DFT results

| compound | system | functional | remark | core-level Zn 2p3/2 binding-energy shift (relative to the substrate's own line) [eV] |
|---|---|---|---|---|
| hydroxyl-covered wurtzite-type ZnO(0001) bearing 5.6 bridge-bonded OH groups per square nanometer | surface Zn atom (bonded to 3 O, and to N of the adsorbate; 1.3 Å below the adsorbate-free surface's top heavy atom; one of 3 alike) beside the adsorbed product of the step OH* + N2H4 → NHNH2* + H2O, surface concentration Γ = 0.92 nm⁻² | PBEsol ΔSCF on r²SCAN+rVV10 geometries | the slab has an unscreened polarization field; the slab's own field lowers the top's lines by roughly 0.2 eV against the substrate's; the product may have lower forms | 0.15 |